Task: estimate the PET-OMat-S (machine-learned potential) result for a neutral Ga-on-Al antisite defect (site 2 of 2) in InGa3Al2Sb6 [C2] (36-atom supercell, referenced to the pure elements).
Answer: defect formation energy 0.01 eV

Q: What does LDA give for P substituting for Sb (6-fold site) in YPd6Sb4 [P-6m2] (1 in 12)?
A: The DOS near EF (about ±0.4 eV) is 0.460 states/eV per atom.

Task: estimate the PBEsol result for IrCo4Ni3 [P3m1] (remark: without LO-TO splitting).
Answer: highest-frequency Γ mode without LO–TO splitting 299 1/cm

Q: What does HSE06 give for a neutral Sn-on-Ta antisite defect in Ti3TaSn2 [P-3m1] (periodic cell with 54 atoms)?
A: The DOS near EF (about ±0.4 eV) is 0.577 states/eV per atom.

Q: What does PBEsol give for CaMgAuIn [C2/m]?
A: The volume per atom is 23.3 Å3/atom.

Task: estimate the r2SCAN+rVV10 result for substitutional Sn on the Ti site in MnTiVSe4 [P1] (sublattice concentration 1/4) (remark: doubtful: it includes the strain energy of another functional's geometry).
Answer: substitution energy 3.09 eV

Q: What does PET-OMAD-S (machine-learned potential) give for the (100) surface of In2Ga2S3Se3 [C2] (9.5 Å film)?
A: The γ_surf is 0.28 J m-2.

Task: estimate the PBEsol result for the (100) surface of SnZn2Sb2 [I4cm] (8.3 Å film).
Answer: γ_surf 0.45 J m-2